Calculated properties

| crystal | case | theory | remark | result |
|---|---|---|---|---|
| (0001)-oriented β-Si3N4 with 6.0 OH and 6.0 NH surface species per nm² | band of the O-H stretch of hydrogen-bonded OH bonded to Si (3 modes per cell) at the reacting site before the step O-H* + HfCl4 → O-HfCl3* + HCl, in-plane cell area of 1.5 nm² | r2SCAN+rVV10 | such values missed their lab check in r2SCAN+rVV10 | harmonic wavenumber of the band's lowest mode 3602 cm-1; harmonic wavenumber of the band's highest mode 3611 cm-1; harmonic wavenumber (as seen by a field normal to the surface) 3602 cm-1; harmonic wavenumber (as seen by a field parallel to the surface) 3607 cm-1 |
| α-cristobalite SiO2(101) with 4.9 single silanols per nm² | band of the antisymmetric Ga-C stretch of CH3 bonded to Ga (2 modes per cell) at the reacting site after the step Hf-O-H* + GaMe3 → Hf-O-GaMe2* + CH4 (earlier: HfCl4 binds at O-H and loses Cl as HCl, then H2O replaces the grafted group's Cl with OH, releasing HCl (three times)), 1.6 nm² cell | r2SCAN+rVV10 | such values missed their lab check in r2SCAN+rVV10; the product may have lower forms; less sure, as it couples to atoms that were held | harmonic wavenumber of the band's lowest mode 605 cm-1; harmonic wavenumber of the band's highest mode 609 cm-1 |
| uncovered (0001) face of ruthenium | band of the antisymmetric deformation of CH3 bonded to N (the lower in wavenumber of 2 such; 2 modes per cell) at the reacting site after the step SiMe3* → SiMe2* + Me* (earlier: SiMe3(NMe2) dissociates at its bond to NMe2), in-plane cell area of 1.0 nm² | r2SCAN+rVV10 | such values missed their lab check in r2SCAN+rVV10; the product may have lower forms | harmonic wavenumber of the band's lowest mode 1365 cm-1; harmonic wavenumber of the band's highest mode 1397 cm-1 |